ωB97M-V//ωB97X-D3(BJ) gives gaseous Rh(C4H6) (name: (butadiene)rhodium) a Rh 4d share of the orbital emptied by vertical ionization of 58 %, a C 2p share of the orbital emptied by vertical ionization of 36 % and a root-mean-square radius of the orbital emptied by vertical ionization of 1.7 Å. ωB97M-V//ωB97X-D3(BJ) predicts that gaseous RhCl2(NH2) (name: amidodichlororhodium) (remark: a ground state's spin is unsure) has a Rh 4d share of the orbital emptied by vertical ionization of 68 %, a Cl 3p share of the orbital emptied by vertical ionization of 27 %, a Rh 5s share of the orbital emptied by vertical ionization of 4 % and a root-mean-square radius of the orbital emptied by vertical ionization of 1.5 Å. ωB97M-V//ωB97X-D3(BJ) gives gaseous RhHCl2 (name: dichlorohydridorhodium) (remark: a ground state's spin is unsure) a Rh 4d share of the orbital emptied by vertical ionization of 65 %, a Cl 3p share of the orbital emptied by vertical ionization of 26 %, a Rh 5s share of the orbital emptied by vertical ionization of 6 % and a root-mean-square radius of the orbital emptied by vertical ionization of 1.5 Å. ωB97M-V//ωB97X-D3(BJ) predicts that gaseous RhHCl (name: chlorohydridorhodium) has a Rh 4d share of the orbital emptied by vertical ionization of 60 %, a Cl 3p share of the orbital emptied by vertical ionization of 39 % and a root-mean-square radius of the orbital emptied by vertical ionization of 1.5 Å. ωB97M-V//ωB97X-D3(BJ) gives gaseous RhCp(OH2) (name: aqua(cyclopentadienyl)rhodium) a Rh 4d share of the orbital emptied by vertical ionization of 48 %, a C 2p share of the orbital emptied by vertical ionization of 42 %, a Rh 5s share of the orbital emptied by vertical ionization of 6 % and a root-mean-square radius of the orbital emptied by vertical ionization of 1.8 Å. ωB97M-V//ωB97X-D3(BJ) gives gaseous RhF(CO)3 (name: tricarbonylfluororhodium) a Rh 4d share of the orbital emptied by vertical ionization of 81 %, a Rh 5s share of the orbital emptied by vertical ionization of 12 % and a root-mean-square radius of the orbital emptied by vertical ionization of 1.2 Å. ωB97M-V//ωB97X-D3(BJ) predicts that gaseous Rh(C2H4)2 (name: bis(ethylene)rhodium) has a Rh 4d share of the orbital emptied by vertical ionization of 98 % and a root-mean-square radius of the orbital emptied by vertical ionization of 1.0 Å. ωB97M-V//ωB97X-D3(BJ) predicts that gaseous RhHF2 (name: difluorohydridorhodium) has a Rh 4d share of the orbital emptied by vertical ionization of 70 %, a F 2p share of the orbital emptied by vertical ionization of 16 %, a Rh 5s share of the orbital emptied by vertical ionization of 8 %, a H 1s share of the orbital emptied by vertical ionization of 5 % and a root-mean-square radius of the orbital emptied by vertical ionization of 1.2 Å. ωB97M-V//ωB97X-D3(BJ) gives gaseous Rh(C2H4) (name: (ethylene)rhodium) a Rh 4d share of the orbital emptied by vertical ionization of 98 % and a root-mean-square radius of the orbital emptied by vertical ionization of 1.0 Å. ωB97M-V//ωB97X-D3(BJ) predicts that gaseous Rh(PMe3) (name: (trimethylphosphine)rhodium) has a Rh 4d share of the orbital emptied by vertical ionization of 55 %, a Rh 5s share of the orbital emptied by vertical ionization of 30 %, a P 3p share of the orbital emptied by vertical ionization of 11 % and a root-mean-square radius of the orbital emptied by vertical ionization of 1.6 Å. ωB97M-V//ωB97X-D3(BJ) predicts that gaseous RhMe2 (name: dimethylrhodium) has a Rh 4d share of the orbital emptied by vertical ionization of 96 % and a root-mean-square radius of the orbital emptied by vertical ionization of 1.1 Å. ωB97M-V//ωB97X-D3(BJ) predicts that gaseous Rh(PF3)2 (name: bis(trifluorophosphine)rhodium) (remark: spin-contaminated) has a Rh 4d share of the orbital emptied by vertical ionization of 51 %, a P 3s share of the orbital emptied by vertical ionization of 19 %, a P 3p share of the orbital emptied by vertical ionization of 15 %, a F 2p share of the orbital emptied by vertical ionization of 8 %, a share of the orbital emptied by vertical ionization that lies outside the free atoms' occupied shells of 7 % and a root-mean-square radius of the orbital emptied by vertical ionization of 1.7 Å. ωB97M-V//ωB97X-D3(BJ) predicts that gaseous RhCl2(OH) (name: dichloro(hydroxo)rhodium) (remark: a ground state's spin is unsure) has a Rh 4d share of the orbital emptied by vertical ionization of 56 %, a Cl 3p share of the orbital emptied by vertical ionization of 35 %, a O 2p share of the orbital emptied by vertical ionization of 9 % and a root-mean-square radius of the orbital emptied by vertical ionization of 1.7 Å. ωB97M-V//ωB97X-D3(BJ) predicts that gaseous Rh(Me-amd)(cod) (name: (1,5-cyclooctadiene)(N,N'-dimethylacetamidinato)rhodium) has a Rh 4d share of the orbital emptied by vertical ionization of 81 %, a Rh 5s share of the orbital emptied by vertical ionization of 7 %, a N 2p share of the orbital emptied by vertical ionization of 6 % and a root-mean-square radius of the orbital emptied by vertical ionization of 1.3 Å. ωB97M-V//ωB97X-D3(BJ) gives gaseous RhCl(OH) (name: chloro(hydroxo)rhodium) a Rh 4d share of the orbital emptied by vertical ionization of 100 % and a root-mean-square radius of the orbital emptied by vertical ionization of 0.9 Å. ωB97M-V//ωB97X-D3(BJ) predicts that gaseous Rh(hfac) (name: (hexafluoroacetylacetonato)rhodium) (remark: a ground state's spin is unsure) has a Rh 4d share of the orbital emptied by vertical ionization of 62 %, a O 2p share of the orbital emptied by vertical ionization of 29 % and a root-mean-square radius of the orbital emptied by vertical ionization of 1.7 Å.